DFT results

We ran MACE-MPA-0 (machine-learned potential) on ordered Hf$_{0.25}$Zr$_{0.75}$Si (Pmma) and found that its minimum optical phonon frequency ω$_{min}$ at the Γ point (imaginary modes negative) is -30.63 cm-1.

When GaAl$_2$Sb$_3$ (I-4m2) (+1% strain applied along the [001] axis) is calculated with DFT-PBEsol, the minimum optical phonon frequency ω$_{min}$ at the Γ point (imaginary modes negative) is 53.19 cm-1.

When TaNb7N8 (Pmm2) (+4.5% uniaxial strain along [010], other dimensions held) is calculated with DFT-r2SCAN, the ⟨d$_{NN}$⟩ is 2.245 angstrom, the min. Ta–1NN distance is 2.231 angstrom and the longest Ta bond length in the first coordination shell is 2.241 angstrom.

When CaLaAlO$_4$ (I4mm) is calculated with DFT-PBEsol (remark: without LO-TO splitting), the highest phonon wavenumber at q = 0 (without LO–TO splitting) is 730 cm-1.

When LaPbAlTiO$_6$ (P4$_2$/mmc) ((001) biaxial strain, ε = -1%) is calculated with DFT-r2SCAN (remark: doubtful), the CBM effective mass is 1.44 m_e.

When ordered GaTe$_{0.5}$Se$_{0.25}$S$_{0.25}$ (P3m1) is calculated with PBE+D3(BJ) (remark: without LO-TO splitting), the highest phonon wavenumber at q = 0 (without LO–TO splitting) is 300 cm-1.

We ran rVV10 on ScGe$_2$InTe$_5$ (P3m1) (remark: doubtful) and found that its DOS within ~0.2 eV of E$_F$ is 0.185 states/eV per atom.

We ran vdW-DF-cx on CuPt-ordered InGaAs2 (R3m) (+1% uniaxial strain along [0001]) and found that its atomic volume is 26.5 Å3/atom.

When MnFePtNi (Pmmm) ((010) biaxial strain, ε = +1.6%) is calculated with WC, the computed energy gap is 0.00 eV.

We ran DFT-PBEsol on AlGa3N4 (P3m1) (-1.5% uniaxial strain along [11-20]) and found that its atomic volume is 11.1 Å3/atom.

We ran DFT-PBEsol on TaSbO$_5$ (P2/m) (+2.4% (001) biaxial strain, out-of-plane dimension fixed) and found that its ΔE vs. the undeformed cell is 20.91 meV/atom and its half-trace of the in-plane stress tensor (compression negative) is 11.30 GPa.

We ran PW91 on RhCo (Pm-3m) and found that its atomic volume is 13.1 Å3/atom.

We ran DFT-r2SCAN on hcp Cu (P63/mmc) and found that its bulk modulus K is 161 GPa. In experiments on Cu (Fm-3m), the bulk modulus is 137 GPa (300 K).

When Fe3NiP4 (Pm) is calculated with DFT-PBE, the atomic volume is 11.5 Å3/atom.

When Ta$_5$V$_3$N$_8$ (Fmm2) (strained +3.38% in shear between [001] and [100]) is calculated with DFT-PBE, the DOS within ~0.4 eV of E$_F$ is 0.130 states/eV per atom, the ΔE vs. the undeformed cell is 8.137 meV/atom and the shear stress is 7.562 GPa.

We ran revTPSS on FeCoNi (Imm2) (+3% strain applied along the [010] axis) and found that its DOS within ~0.2 eV of E$_F$ is 0.993 states/eV per atom, its Fermi velocity averaged over the Fermi surface is 2.721 10⁵ m/s, its spin polarization P close to the Fermi level is -63.24 % and its highest spin magnetic moment among all atomic sites is 2.485 Bohr magnetons.